Computed values

an In vacancy near the interface of Al2O3 on In-terminated InP(001), 1.2 Å into the InP from interface 1, the upper cation-terminated (001) face of InP against Al2O3, at a site bonded to 2 O + 2 P by r²SCAN (remark: one site in one model; one charge is only metastable; the defect moves or rebonds away from this site; includes a wider rearrangement of the stack; not converged with the cell's size; a charge may be bound only by the small cell; the same calculation in HSE06 missed its lab check) => E$_t$ − E$_v$ (+2/+1), InP -0.10 eV